MnRh2Al3 (No. 123), under biaxial strain of +1.5% in the (001) plane
functional: r2SCAN meta-GGA
remark: without LO-TO splitting
highest zone-center phonon frequency: 396 cm-1

SrCAs2 (R-3m)
functional: DFT (PBEsol)
remark: without LO-TO splitting
highest zone-center phonon frequency: 1099 cm-1

AgAl2B6 (No. 191)
functional: DFT (PBEsol)
remark: without LO-TO splitting
highest zone-center phonon frequency: 889 cm-1

CoPt4Ni (P4/mmm), +2.25% uniaxial strain along [100], other dimensions held
functional: EAM (force field)
remark: without LO-TO splitting
highest zone-center phonon frequency: 228 cm-1

TaTiSiC3 (No. 156)
functional: r2SCAN meta-GGA
remark: without LO-TO splitting
highest zone-center phonon frequency: 765 cm-1

ordered HgSe0.75S0.25 (No. 38), pressure: 3 GPa
functional: DFT (PBEsol)
remark: without LO-TO splitting
highest zone-center phonon frequency: 270 cm-1

W4Mo (Fmmm)
functional: r2SCAN meta-GGA
remark: without LO-TO splitting
highest zone-center phonon frequency: 241 cm-1

BaInSiH (No. 156)
functional: DFT (PBEsol)
remark: without LO-TO splitting
highest zone-center phonon frequency: 947 cm-1

CaMgZn2Cd (I-4m2)
functional: SG4
remark: without LO-TO splitting
highest zone-center phonon frequency: 233 cm-1

Ca2Ti2SnSiO10 (C2), +2.25% biaxial strain in the (010) plane
functional: PET-OMAD-S (machine-learned potential)
remark: without LO-TO splitting
highest zone-center phonon frequency: 889 cm-1

CaBe5P4 (P-3m1)
functional: PET-OMat-S (machine-learned potential)
remark: without LO-TO splitting
highest zone-center phonon frequency: 546 cm-1

Cd2HgZnSe4 (Cm)
functional: SOGGA11
remark: without LO-TO splitting
highest zone-center phonon frequency: 192 cm-1

Pd2Ni (I4/mmm), +1% uniaxial strain along [001]
functional: DFT (PBEsol)
remark: without LO-TO splitting
highest zone-center phonon frequency: 238 cm-1

ZrNb2Pd3Zn6 (No. 44)
functional: PET-MAD-S 1.6 (machine-learned potential)
remark: without LO-TO splitting
highest zone-center phonon frequency: 230 cm-1

BaCaNi2Ru2Ge4 (C222)
functional: r2SCAN meta-GGA
remark: without LO-TO splitting
highest zone-center phonon frequency: 284 cm-1

Sn9C (No. 160)
functional: r2SCAN meta-GGA
remark: without LO-TO splitting
highest zone-center phonon frequency: 523 cm-1

ordered BeMgSe1.5Te0.5 (No. 160), under uniaxial strain of +2% in the [1-100] direction
functional: DFT (PBEsol)
remark: without LO-TO splitting
highest zone-center phonon frequency: 543 cm-1

distrontium cuprate (No. 71), +2% axial strain along [001] at fixed cross-section
functional: r2SCAN meta-GGA
remark: without LO-TO splitting
highest zone-center phonon frequency: 520 cm-1

SrPb3S4 (No. 166)
functional: r2SCAN meta-GGA
remark: without LO-TO splitting
highest zone-center phonon frequency: 250 cm-1

Au3Cu (No. 221), under biaxial strain of +1% in the (110) plane
functional: PET-MAD-S 1.6 (machine-learned potential)
remark: without LO-TO splitting
highest zone-center phonon frequency: 151 cm-1

TaMo2Pt (P42/mmc)
functional: DFT (PBEsol)
remark: without LO-TO splitting
highest zone-center phonon frequency: 269 cm-1

Y2CuAl (No. 225)
functional: HISS
remark: without LO-TO splitting
highest zone-center phonon frequency: 256 cm-1

PtB (P63/mmc)
functional: DFT (PBEsol)
remark: without LO-TO splitting
highest zone-center phonon frequency: 658 cm-1

Ca2PtAuN (No. 123)
functional: HSE06 hybrid DFT
remark: without LO-TO splitting
highest zone-center phonon frequency: 756 cm-1